We ran r2SCAN meta-GGA on C in an interstitial site at the Σ5 (310)[001] symmetric tilt grain boundary of fcc Cu (GB doped with 1 C per 0.20 nm², tension along z (GB normal) at 0 K, εxx = εyy = 0, 40-site bicrystal, min. width 3.6 Å, inter-GB distance 12 Å, εzz referred to the undoped bicrystal length, σzz > 0 for tension) and found that its normal stress σn (ε = 0%) is -3.1 GPa, its normal stress σn (ε = 3%) is 2.5 GPa, its normal stress σn (ε = 6%) is 7.2 GPa, its normal stress σn (ε = 9%) is 11.0 GPa, its normal stress σn (ε = 12%) is 12.6 GPa and its normal stress σn (ε = 15%) is 14.7 GPa.